{"formula": "Al3 Ga2 N6 Sc1", "sg": "Cm", "xc": "DFT-PBE", "average electron effective mass [m₀]": 0.45}
{"formula": "Al3 Ga1 In2 N8 Sc2", "sg": "C2/m", "xc": "DFT-PBEsol", "average electron effective mass [m₀]": 0.36}
{"formula": "Mg6 O12 Se1 Te1", "sg": "R-3", "xc": "DFT-PBEsol", "average electron effective mass [m₀]": 0.48}
{"formula": "Mo1 Pt1 Se6 Sn1", "sg": "R3", "case": "sheet, 1 layer", "xc": "r2SCAN+rVV10", "remark": "doubtful", "average electron effective mass [m₀]": 1.13}
{"formula": "Mo1 Se4 W1", "sg": "Pmma", "xc": "DFT (LDA)", "average electron effective mass [m₀]": 0.59}
{"formula": "As1 Ga5 P4", "sg": "Cm", "xc": "DFT-PBE", "average electron effective mass [m₀]": 0.08}
{"formula": "Ga2TeSe", "sg": "P-6m2", "xc": "r2SCAN+D4", "average electron effective mass [m₀]": 0.13}
{"formula": "FeSeS", "sg": "Pmn21", "xc": "DFT-PBEsol", "average electron effective mass [m₀]": 1.37}
{"formula": "alpha-hafnium chloronitride", "case": "sheet, 2 layers", "xc": "PBE+D3(BJ)", "average electron effective mass [m₀]": 0.36}
{"formula": "As1 H5 O10 P2", "sg": "P-1", "xc": "rev-vdW-DF2", "average electron effective mass [m₀]": 1.00}
{"formula": "CsRbCaZnBr6", "sg": "F-43m", "xc": "PBEsol+U", "average electron effective mass [m₀]": 0.30}
{"formula": "Ge6 S5 Se1 Sn3 Te3", "sg": "P31m", "xc": "DFT (LDA)", "average electron effective mass [m₀]": 0.34}
{"formula": "S3 Si1 Zn1", "sg": "Cc", "xc": "DFT-PBE", "average electron effective mass [m₀]": 0.63}
{"formula": "BaSrZrTiO6", "sg": "F-43m", "xc": "DFT (LDA)", "average electron effective mass [m₀]": 0.56}
{"formula": "Ga1 In2 Se3", "sg": "Cm", "case": "sheet, 2 layers", "xc": "PBE+D3(BJ)", "average electron effective mass [m₀]": 0.15}
{"formula": "zinc tin trioxide", "sg": "C2/m", "xc": "DFT-PBE", "average electron effective mass [m₀]": 0.25}
{"formula": "Ge2 O5 Zn1", "sg": "Cmcm", "xc": "DFT-r2SCAN", "average electron effective mass [m₀]": 0.27}
{"formula": "Mg4 N8 Si3 Sn1", "sg": "P3m1", "xc": "DFT-PBE", "average electron effective mass [m₀]": 0.23}
{"formula": "CaMgGe4O10", "sg": "P1", "xc": "mBJ", "average electron effective mass [m₀]": 0.44}
{"formula": "B2 Hg3 O6", "sg": "R-3c", "case": "sheet, 1 layer", "xc": "PBE+D3(BJ)", "average electron effective mass [m₀]": 0.85}
{"formula": "Cd4 O1 S3", "sg": "P-43m", "xc": "DFT-PBEsol", "remark": "doubtful: the gap is so narrow that the bands may be inverted", "average electron effective mass [m₀]": 0.05}
{"formula": "alpha-mercury(I) molybdate", "sg": "C2/c", "case": "sheet, 2 layers", "xc": "r2SCAN+rVV10", "average electron effective mass [m₀]": 0.44}
{"formula": "Al5 In1 O12 W1", "sg": "P1", "xc": "DFT-PBE", "average electron effective mass [m₀]": 2.92}
{"formula": "plumbous bromide", "sg": "Pnma", "xc": "rev-vdW-DF2", "average electron effective mass [m₀]": 0.41}